Task: estimate the r2SCAN+rVV10 shifted to the HSE06 gap result for Cs₃Pm₃PaS₈ (R-3m).
Answer: refractive index at long wavelengths 2.09, electronic permittivity 4.38, refractive index at 589 nm 2.17, birefringence at long wavelengths 0.114, birefringence at 589 nm 0.181 and onset of direct absorption at 1 per μm 1.98 eV

Q: What does r2SCAN+rVV10 give for K₄GaBr₇ (C2)?
A: The mean electron mass is 1.20 electron masses.